Calculated properties

crystal, symmetry, case, functional, remark, result
additional Rh atom dissolved in a-SiC:H (42% H), -, "charge state -1, E_F at midgap, averaged over the lowest-energy site of each cell", r²SCAN+rVV10 on r²SCAN geometries, not checked against measurements; the glass is a bond-switching model, dissolution energy relative to bulk Rh 0.50 eV; formation energy with μ_Rh set to the energy of an isolated Rh atom -5.29 eV
gaseous SiMe⁺, -, "singlet, cation of: methylsilicon", ωB97X-D3(BJ), -, internuclear separation R(Si–C) 1.805 Å
isolated neutral C–S atom pair, -, "head-on impact, CM-frame energies, lowest electronic state obtained", scalar-relativistic LDA, not checked against measurements, minimum internuclear distance at a collision energy of 1 eV 1.131 Å; minimum internuclear distance at a collision energy of 3 eV 1.104 Å; minimum internuclear distance at a collision energy of 10 eV 1.034 Å; minimum internuclear distance at a collision energy of 30 eV 0.913 Å; minimum internuclear distance at a collision energy of 100 eV 0.706 Å; minimum internuclear distance at a collision energy of 300 eV 0.4805 Å
HfZrO4, Pc, "Ta on Hf's site, an ordered alloy, in its lowest form at each charge", DD-r²SCAN, not checked against measurements, "relaxation volume in charge state +1 with the Fermi level at the valence band maximum -3.6 Å³; relaxation volume for q = +1, E_F at the CBM -1.4 Å³; strain derivative of the defect formation energy, dE_f/dε, for biaxial tension in the (001) plane, q = +1, E_F at the VBM 61 meV/%; slope of defect formation energy vs. tensile strain, uniaxial stress along [100], charge +1, Fermi level at the valence band edge -10 meV/%"
silicon-I, -, "Ga–F defect pair (Ga_Si–Fᵢ), C1-symmetric defect with net charge 0", RPBE at r²SCAN's lattice, -, F-Si bond distance at the defect in the 64-site cell with one k-point 1.683 Å
atomic fluorine adsorbed on molybdenum (110) with fluorine preadsorbed at 3.6 atoms/nm², -, 1.12 nm² of surface per periodic cell, optB88-vdW//rev-vdW-DF2, the same calculation in rev-vdW-DF2 missed its lab check on clean surfaces, adsorbate binding energy (negative = attractive) -5.28 eV; adsorption energy relative to that on the clean surface (positive = destabilized) -0.10 eV
amorphous HfO2 with 6.7 OH per nm², -, "reaction O-[C6H11]* + Hf(NMe2)4 → O-Hf(NMe2)3* + [C6H11]NMe2 (Hf(NMe2)4 = tetrakis(dimethylamido)hafnium) at a full inhibitor layer of 3-hexyne (bound by hexyne + H* → C6H11*; 2.5 per nm²), less one molecule per cell,, 1.19 nm² cell", ωB97M-V//r²SCAN+rVV10, not checked against measurements; one patch of a glass that a learned potential made, reaction energy from the separated reactants to the adsorbed products -1.74 eV
2nd intermediate in Y-O cleavage with HF₂⁻(aq) as the etching species and the YF₂(H₂O)-OY(OH)₂(H₂O) cluster standing in for Y₂O₃, -, "3 further explicit waters, etchant at 1 mol/L, a path on which the metal first binds the new group; at this point: with the bond whole and a new group other than water on the metal", B3LYP-D4/C-PCM, -, Y–O(leaving group) distance 2.320 Å
a-In–Ga–Zn–O with cation ratio In:Ga:Zn = 3:1:1, -, "In atom (bonded to 5 O and 1 H; to 6 O without the defect; 2.17 Å from the defect) at an O vacancy holding one H (charge +1; as H on metal; the missing O was bonded to 2 In, 1 Ga and 1 Zn; nearest metals Ga at 1.9 Å, In at 2.4 Å, In at 2.5 Å, Zn at 2.6 Å and In at 3.4 Å)", r²SCAN, "such values missed their lab check, which had only other elements; a learned potential made the glass", indium-115 quadrupolar coupling C_Q 213 MHz; electric-field-gradient (EFG) asymmetry η 0.52
"SiH2Cl2 adsorbed on hydroxylated wurtzite ZnO(10-10), with 3.0 terminal OH, 3.0 bridging OH and 3.0 H2O per nm²", -, "coverage 0.75 per nm², intact", HSE06-D3//r²SCAN+rVV10, "not checked against measurements; at best metastable, as a reacted form is lower in r2SCAN+rVV10", "electronic adsorption energy ΔE_ads, exothermic negative -1.12 eV"
"one Re atom on free-standing monolayer 1T-SnS2 with two S vacancies, one in each face and as close as they can be", -, -, HSE06+rVV10 on r²SCAN+rVV10 geometries, the same calculation in r2SCAN+rVV10 missed its lab check; a second code binds it more weakly, depth of the deepest binding site below the free-atom energy (positive if bound) 6.11 eV
aqueous reaction HF + C6H15FSi4 (SMILES F[Si]12C[SiH]3C[SiH](C[SiH](C3)C1)C2) → C6H16F2Si4 (SMILES C[SiH]1C[SiH]2C[SiH](C1)C[Si](F)(F)C2), -, "solutes in molecular (undissociated) form, 1 M in pure water, implicit solvation only", LC-ωPBE-D3(BJ)/SMD//B3LYP-D4, checked against only a few measurements; the continuum hydrates HF too weakly, reaction Gibbs energy Δ_rG at 25 °C -86.2 kJ/mol
elementary step CHNHC* + * → CHNC* + H* on Ru(10-11), -, -, rev-vdW-DF2, not checked against measurements, "energy change of the surface reaction, each species adsorbed on its own -0.07 eV"
a-In–Ga–Zn–O with cation ratio In:Ga:Zn = 2:1:1, -, "Ga atom (neighbours O at 1.79, 1.85, 1.86 and 1.99 Å; nearest metal Zn at 2.88 Å; 2.07 Å from the defect) at an O vacancy (charge +2; the missing O was bonded to 1 In, 1 Ga and 1 Zn; nearest metals Ga at 2.1 Å, Zn at 2.1 Å, In at 2.3 Å, In at 3.7 Å and In at 3.8 Å)", LAK on r²SCAN geometries, such values missed their lab check; a learned potential made the glass, C_Q (e²qQ/h) of ⁷¹Ga 38.3 MHz; electric-field-gradient (EFG) asymmetry η 0.42
TiReSi, P-62m, r2SCAN structure, HSE06 + Boltzmann transport with a constant mean free path, the same calculation in r2SCAN missed its lab check; so anisotropic that a polycrystal's value can lie far from the mean, "295 K ordinary Hall coeff. (low field, B along a, − for electrons, + for holes) 11.6 ×10⁻¹⁰ m³/C; R_H (ordinary, B → 0, B ∥ c, T = 295 K, negative if electron-like) 11.2 ×10⁻¹⁰ m³/C; ordinary ⟨R_H⟩ (295 K, B → 0, orientation average) 11.4 ×10⁻¹⁰ m³/C"
"P-doped silica glass (PSG, atomic P/Si = 1/8, Si₃₂P₄O₇₄ supercell)", -, "reaction P-O + HCl → P-Cl + H-O of one molecule with one P-O bond, for one 1.6 Å P–O bond chosen for its low-energy transition state, attacked P coordinated by 4 O, leaving O by 2 P, P–O–P angle 133°", PBE0-D3(BJ) on r²SCAN+rVV10 geometries, not checked against measurements; the glass is a bond-switching model, ΔE(free molecule + empty glass → pre-reaction complex) -0.25 eV